compound, theory, remark, result
amorphous Ge39Te39Se22, DFT-r2SCAN, a learned potential made the glass, εs 19.683
40.8Al₂O₃–59.2TiO₂ glass (mol%), r²SCAN+rVV10, a learned potential made the glass; this method failed its lab check; its conductivities tend to be low, κAF(100 K) 0.545 W/(m·K); κAF(150 K) 0.851 W/(m·K); κAF(200 K) 1.08 W/(m·K); κAF(250 K) 1.25 W/(m·K); κAF(400 K) 1.54 W/(m·K); κAF(500 K) 1.63 W/(m·K)
91.9HfO₂–8.1Y₂O₃ glass (mol%), r²SCAN+rVV10, a learned potential made the glass, harmonic vibrational heat capacity per unit mass at 500 K 0.334 kJ/(kg K); harmonic vibrational heat capacity per unit mass at 600 K 0.344 kJ/(kg K)
71.6In₂O₃–11.9Al₂O₃–16.5MgO glass (mol%), r²SCAN+rVV10, a learned potential made the glass; this method failed its lab check; its conductivities tend to be low, Allen–Feldman thermal conductivity κAF at 300 K 0.756 W/(m·K); thermal diffusivity κ/(ρc) at 300 K 0.306 mm²/s